non-crystalline InGaZnO4, Zn atom (bonded to 4 O at 1.89 to 2.22 Å), defect-free, quenched sample 8
functional: HSE06 on r²SCAN geometries
remark: such values missed their lab check; a learned potential made the glass
electric quadrupole interaction constant C_Q(⁶⁷Zn): 38.0 MHz